formula & space group & method & remark & highest polar LO phonon frequency [cm⁻¹] \\
\hline
Na$_{2}$W$_{2}$O$_{7}$ & Cmc2$_{1}$, #36 & r2SCAN & - & 973 \\
SrBiCuS$_{3}$ & Cmcm, #63 & r2SCAN & - & 278 \\
double perovskite Sr$_{2}$DyNbO$_{6}$ & - & r2SCAN & - & 703 \\
Ca5Ge2N6 & C2/c & r2SCAN & - & 811 \\
Ba$_{2}$Sr$_{2}$Bi$_{2}$S & I4/mmm, #139 & r²SCAN and r²SCAN+rVV10 & - & 338 \\
BiRuO$_{4}$ & Cmcm, #63 & r²SCAN and PBEsol+U & - & 840 \\
Ba(XeF2)5(AsF6)2 & Fmmm & r2SCAN & - & 718 \\
Au$_{3}$InTiTe$_{4}$ & P$\bar{4}$3m, #215 & r²SCAN and r²SCAN+rVV10 & - & 264 \\
antifluorite K$_{2}$O & - & r2SCAN & - & 354 \\
hexagonal perovskite Ba$_{3}$MgRu$_{2}$O$_{9}$ & - & r²SCAN and HSE06 & - & 734 \\
Ca3Ga3NbSi2O14 & P321 & r2SCAN & - & 1037 \\
NiTi(PO$_{4}$)$_{2}$ & P2$_{1}$/m, #11 & r²SCAN+U and HSE06 & - & 1308 \\
Sr2PbO4-type Mn$_{2}$GeO$_{4}$ & - & r²SCAN+U and HSE06 & - & 682 \\
Li$_{3}$AlN$_{2}$ & Ia$\bar{3}$, #206 & r2SCAN & - & 860 \\
NH4BeF3 & P21/c & r²SCAN and r²SCAN+rVV10 & has imaginary modes & 3519 \\
Sc$_{2}$P$_{3}$N$_{7}$ & P$\bar{4}$2$_{1}$m, #113 & r2SCAN & - & 1186 \\